GGA-PBEsol gives the (001) face of ε-InAu<sub>3</sub> (15.4 Å thick film) a γ<sub>surf</sub> of 0.74 J m-2.

HISS gives the (010) face of orthorhombic TiTa intermetallic in Cmmm, #65 (8.0 Å thick film) (remark: doubtful: it includes the strain energy of another functional's geometry) a γ<sub>surf</sub> of 1.63 J m-2.

WC predicts that the (001) surface of Sr4CaO5 in I4/m (7.6 Å film) (remark: doubtful: it includes the strain energy of another functional's geometry) has a γ<sub>surf</sub> of 0.70 J m-2.

GGA-PBEsol predicts that the (100) face of tetragonal TiW<sub>2</sub>Mn intermetallic in P4/nmm, #129 (6.5 Å thick film) (remark: doubtful) has a γ<sub>surf</sub> of 3.22 J m-2.

HSE gives the (100) face of tetragonal copper oxide (CuO) in I4/m, #87 (3.4 Å thick film) (remark: doubtful: it includes the strain energy of another functional's geometry) a γ<sub>surf</sub> of 0.30 J m-2.

HISS gives the (11-20) surface of Ti2Si in P63/mmc (8.8 Å film) (remark: doubtful: it includes the strain energy of another functional's geometry) a γ<sub>surf</sub> of 2.23 J m-2.

optB86b-vdW predicts that the (110) face of cubic TiRhCuSn intermetallic in F-43m, #216 (8.8 Å thick film) (remark: doubtful: it includes the strain energy of another functional's geometry) has a γ<sub>surf</sub> of 1.64 J m-2.

r2SCAN+SOC gives the (001) face of orthorhombic Ta<sub>6</sub>RhPt<sub>5</sub> intermetallic in Immm, #71 (11.8 Å thick film) (remark: doubtful: it includes the strain energy of another functional's geometry) a γ<sub>surf</sub> of 2.79 J m-2.

HSE gives the (100) surface of CoSn2 in I4/mcm (6.3 Å film) (remark: doubtful: it includes the strain energy of another functional's geometry) a γ<sub>surf</sub> of 0.73 J m-2.

GGA-PBEsol gives the (010) surface of HfZr3Nb in P-1 (21.0 Å film) a γ<sub>surf</sub> of 1.72 J m-2.

MACE-MPA-0 (machine-learned potential) predicts that the (0001) face of trigonal Fe<sub>2</sub>Al intermetallic in P-3m1, #164 (12.7 Å thick film) has a γ<sub>surf</sub> of 2.58 J m-2.

HSE predicts that the (001) surface of Mg2YAu in Cmcm (12.0 Å film) (remark: doubtful: it includes the strain energy of another functional's geometry) has a γ<sub>surf</sub> of 1.00 J m-2.